Calculated properties

monoclinic hafnium oxide, P(O), O sublattice position coordinated by 3 Hf atoms, mean separation 2.08 Å, total spin magnetization 0 μB (charge state +3), 1 μB (charge state +2), metastable state of the +3 defect by hybrid DFT (HSE06) (remark: it has rearranged away from the named sites; one charge is never the lowest (negative U); one vibration describes it poorly; the host also self-traps holes; such barriers missed their lab check, and real ones can be far lower) => classical capture barrier from the configuration-coordinate curves (hole capture at charge +2) 0.54 eV, Marcus capture barrier (hole capture at charge +2) 0.24 eV
β-Si3N4 in P63/m, Sb on N's site, on the N site with 3 Si neighbours at a mean 1.74 Å, net spin 1 μB at charge -3 and 0 μB at charge -4 by DD-r²SCAN (remark: it has rearranged away from the named sites; one charge is never the lowest (negative U); an unsure charge correction; such barriers missed their lab check, and real ones can be far lower) => classical capture barrier from the configuration-coordinate curves (electron capture at charge -3) 0.03 eV, Marcus capture barrier (electron capture at charge -3) 0.02 eV
wurtzite gallium nitride, Ni(Ga), net spin moment: 3 μB for charge 0, 2 μB for charge -1 by DD-r²SCAN (remark: from an extrapolated curve; such barriers missed their lab check, and real ones can be far lower) => classical capture barrier from the configuration-coordinate curves (electron capture at charge 0) 0.76 eV
diamond cubic Si in Fd-3m, Mg on Si's site, net spin 1 μB at charge -1 and 0 μB at charge -2 by HISS (remark: such barriers missed their lab check, and real ones can be far lower) => classical capture barrier from the configuration-coordinate curves (electron capture at charge -1) 0.08 eV, Marcus capture barrier (electron capture at charge -1) 0.07 eV, Marcus capture barrier (hole capture at charge -2) 0.82 eV